Compound; Symmetry; Case; Functional; Remark; Directionally averaged HSE06 κL at 600 K [W/(m·K)]; Lattice thermal conductivity along the least conductive direction at 600 K (BTE, HSE06) [W/(m·K)]; κL anisotropy (max/min) at 600 K from the HSE06 phonon BTE
rhombohedral AlVO3 (aluminum vanadium oxide); R3c; temperature: 600; Boltzmann equation in the hybrid HSE06; without scattering by spins; 7.5; 7.40; 1.02
tetragonal Cr2SiO5; I41/amd; temperature: 600; Boltzmann equation in the hybrid HSE06; without scattering by spins; 13.4; 7.25; 2.27
monoclinic BeCrP2O7; P21; temperature: 600; Boltzmann equation in the hybrid HSE06; without scattering by spins; 2.3; 1.89; 1.41